{"formula": "anatase (titanium dioxide)", "case": "Mg_Ti-Y_Ti pair, in its lowest form at each charge", "xc": "hybrid DFT (HSE06)", "remark": "not checked against measurements", "lowest principal value of the force dipole tensor at defect charge q = -1, Fermi level at the top of the valence band (positive when it dilates the crystal) [eV]": 25.4, "P_2 (principal elastic dipole components ordered P_1 ≤ P_2 ≤ P_3, positive = expansive), q = -1, E_F = E_VBM [eV]": 27.3, "highest elastic dipole principal value for the defect with charge -1, Fermi level at the top of the valence band (expansion positive) [eV]": 28.2}
{"formula": "gaseous GeCl2(PH3)", "case": "name: dichloro(phosphine)germanium", "xc": "G0W0@ωB97X-D3(BJ)//ωB97X-D3(BJ)", "negative of the energy of occupied level 7 relative to vacuum, counted from the highest, degenerate levels grouped [eV]": 15.4, "negative of the energy of occupied level 8 relative to vacuum, counted from the highest, degenerate levels grouped [eV]": 16.7}